At the PBEsol+DMFT level, Cu3InS6 in Cmmm shows a maximum dynamically screened moment of a d shell in the paramagnetic state of 0.008 μ_B, a maximum equal-time d-shell moment of 0.320 μ_B and a quasiparticle mass enhancement of 1.001.
According to PBEsol+DMFT, Cr3Ir in Pm-3n (at 15 GPa) has a maximum dynamically screened moment of a d shell in the paramagnetic state of 0.391 μ_B, a maximum equal-time d-shell moment of 2.000 μ_B and a quasiparticle mass enhancement of 1.359.
According to PBEsol+DMFT, La2FeIr4Ge3 in P-4m2 (remark: not the ground state) has a maximum dynamically screened moment of a d shell in the paramagnetic state of 2.235 μ_B and a maximum equal-time d-shell moment of 2.575 μ_B.
At the PBEsol+DMFT level, Li2LaNi in Cmcm shows a maximum dynamically screened moment of a d shell in the paramagnetic state of 0.047 μ_B, a maximum equal-time d-shell moment of 0.971 μ_B and a quasiparticle mass enhancement of 1.089.
According to PBEsol+DMFT, SrCoNi4 in P-6m2 (on the lattice of SrPtNi4) has a maximum dynamically screened moment of a d shell in the paramagnetic state of 1.628 μ_B and a maximum equal-time d-shell moment of 1.833 μ_B.
According to PBEsol+DMFT, CoPtZnO4 in Imma has a maximum dynamically screened moment of a d shell in the paramagnetic state of 2.847 μ_B and a maximum equal-time d-shell moment of 2.876 μ_B.
According to PBEsol+DMFT, cubic perovskite potassium manganese chloride (-3% biaxial strain in the (111) plane, other dimensions held) has a maximum dynamically screened moment of a d shell in the paramagnetic state of 4.830 μ_B and a maximum equal-time d-shell moment of 4.847 μ_B.
According to PBEsol+DMFT, Sc3RhIr2Ge3 in Amm2 has a maximum dynamically screened moment of a d shell in the paramagnetic state of 0.000 μ_B, a maximum equal-time d-shell moment of 1.191 μ_B and a quasiparticle mass enhancement of 1.015.
According to PBEsol+DMFT, HfCoPdIn in F-43m has a maximum dynamically screened moment of a d shell in the paramagnetic state of 0.742 μ_B, a maximum equal-time d-shell moment of 1.530 μ_B and a quasiparticle mass enhancement of 2.083.
At the PBEsol+DMFT level, Fe6BSi2 in P-62m (-1.5% biaxial strain in the (0001) plane) shows a maximum dynamically screened moment of a d shell in the paramagnetic state of 1.535 μ_B, a maximum equal-time d-shell moment of 2.138 μ_B and a quasiparticle mass enhancement of 3.481.
According to PBEsol+DMFT, CrMnSb2O8 in Cmmm (+1.5% shear strain between [010] and [100]) has a maximum dynamically screened moment of a d shell in the paramagnetic state of 3.880 μ_B and a maximum equal-time d-shell moment of 3.952 μ_B.
At the PBEsol+DMFT level, AuNi4In in P-6m2 shows a maximum dynamically screened moment of a d shell in the paramagnetic state of 0.258 μ_B, a maximum equal-time d-shell moment of 1.014 μ_B and a quasiparticle mass enhancement of 1.915.